Computed values

1. Cd2NiCa in Cmcm: DFT (r2SCAN) net moment 0.0 μB/atom
2. Mg2CdZn3 in P63/mmc: DFT (r2SCAN) net moment 0.0 μB/atom
3. Rh3Ru3Ge8 in C2: DFT-PBEsol net moment 0.0 μB/atom
4. InTeI in Pnnm: HSE06+D3 net moment 0.0 μB/atom
5. TaCu3Te2S2 in Cmm2: DFT (r2SCAN) net moment 0.0 μB/atom
6. YLi2S2 in P6_3/mmc: r²SCAN+rVV10 (remark: the magnetic order is undecided) net moment 0.2 μB/atom
7. Ru2Zr2SbTe in P-4m2: DFT (r2SCAN) net moment 0.0 μB/atom
8. AgLa3SiSe7 in P6_3: r²SCAN+rVV10 net moment 0.0 μB/atom
9. Ga2PbO4 in Ama2: hybrid DFT (HSE06) net moment 0.0 μB/atom
10. BiSr3Br3 in Pm-3m: r²SCAN+rVV10 net moment 0.0 μB/atom
11. Al3ZnCu5 in P-62m: DFT-PBE net moment 0.0 μB/atom
12. Tl4SeCl2 in Cc: r²SCAN+rVV10 net moment 0.0 μB/atom
13. Lu4Se3S in R-3m: DFT (r2SCAN) net moment 0.0 μB/atom
14. Th2La2O4Te3 in I4/mmm: DFT (r2SCAN) net moment 0.0 μB/atom
15. SnNbS4 in P-3m1: DFT (r2SCAN) (remark: the magnetic order is undecided) net moment 0.1 μB/atom
16. PtCu2Ge in P4/mmm: DFT (r2SCAN) net moment 0.0 μB/atom
17. Zn3(BO3)2 (trizinc diborate) in C2/c: DFT (r2SCAN) net moment 0.0 μB/atom
18. CdScP8 in P-1: DFT-PBEsol net moment 0.0 μB/atom
19. Cs2Ge2Se5 in P-43m: r²SCAN+rVV10 net moment 0.0 μB/atom
20. ScRhB2O6 in R-3: r²SCAN+rVV10 net moment 0.0 μB/atom
21. TlRa2N in Cmcm: r²SCAN+rVV10 net moment 0.0 μB/atom
22. NaBiTi2O6 (NBT) in Pc: DFT (r2SCAN) net moment 0.0 μB/atom
23. kesterite ZnAg2GeS4 in I-4: DFT (r2SCAN) net moment 0.0 μB/atom
24. Cd4CsAs2I3 in C2: r²SCAN+rVV10 net moment 0.0 μB/atom